NbCoSi (Pnma) by DFT-r2SCAN -> crystal density 7.56 g/cm^3, E_compound − E_competing phases -91 meV/atom, cohesive energy 5.95 eV atom⁻¹, density of states at the Fermi energy 0.25 per eV per atom
barium zinc fluoride BaZnF₄ (Cmc2₁) by rev-vdW-DF2 -> magnetic moment 0.00 μB per atom
Y₅Pd₂Al₃ intermetallic (Cmcm) by phonons alone in r²SCAN, at 300 K -> electronic mean free path ℓ at T = 300 K calculated with r²SCAN 2.8 nm
scandium niobium nickel germanide ScNbNi₂Ge₂ (R3m) by AMSET without the carriers' screening of phonons (r²SCAN's bands fitted to HSE06's, with spin-orbit coupling) -> AMSET hole drift mobility at T = 600 K 28 cm²/(V s), AMSET-calculated p-type power factor maximized over carrier concentration at 600 K 54.0 μW/(cm K²), S (AMSET, p = 10¹⁹ cm⁻³, T = 600 K) 513 uV/K, peak p-type ZT at 600 K with an assumed lattice thermal conductivity 1.58, AMSET hole mobility along the second-best axis at 600 K 41 cm²/(V s), intrinsic hole–polar-phonon scattering rate at 600 K 40.5 per ps
Li2CdSnS4 (Pmn21) by AMSET without the carriers' screening of phonons (r²SCAN's bands fitted to HSE06's, with spin-orbit coupling) -> Fröhlich scattering fraction for electrons in the impurity-free crystal at 600 K 95 %, AMSET n-type PF_best/PF_worst at 600 K and the optimal doping for the best axis 1.6, (S²σ)_max along the best-performing axis (n-type, T = 600 K, AMSET) 3.4 μW/(cm K²), electrical conductivity at an electron concentration of 10¹⁹ cm⁻³ and 600 K (AMSET) 42 S/cm, μn from AMSET at 600 K and 10¹⁹ electrons/cm³ 26 cm²/(V s)
Ho₃Pt₄ intermetallic (R3̄) by linear response in r²SCAN -> dimensionless e-ph coupling constant 0.27
MgB4 (Pnma) by DFT-HSE06 -> calculated minimum vertical gap between the valence and conduction bands 1.09 eV
strontium lanthanum niobium oxide Sr₃LaNb₃O₁₂ (R3), (101̄7) facet by r²SCAN+rVV10 -> surface energy 1.18 J/m2
sodium tin oxide Na₄SnO₄ (P1̄), (011) facet by DFT-r2SCAN -> ionization energy 4.78 eV
Mn6Co6Ga3Ge (R3m) by DFT-r2SCAN -> shear modulus 84 GPa, Young's modulus (Y) 211 GPa
In3Se (R-3m), (0001) surface by r²SCAN+rVV10 -> surface energy 0.50 J/m2
MgSnAsP (I212121) by DD-r²SCANH with spin-orbit coupling -> calculated electronic band gap 1.83 eV